| formula | space group | system | method | remark | result |
|---|---|---|---|---|---|
| Ga₂NAs | P3m1, #156 | - | PBEsol+D3(BJ) | doubtful: it includes the strain energy of another functional's geometry | E_form -0.09 eV/atom |
| Rh₂Al₉ | - | (001) surface slab, ≈9-Å-thick layer | DFT (PBEsol) | - | density of states N(E) averaged over approximately E_F ± 0.2 eV 0.392 states/eV per atom |
| InCrFe2O4Cl4 | - | sheet | RPBE | not the ground state | net spin moment 0.97 Bohr magnetons per atom |
| Mg₅CdPb₆O₁₂ | I4mm, #107 | - | r2SCAN+rVV10 | - | orientationally averaged effective hole mass (harmonic average) 1.360 mₑ |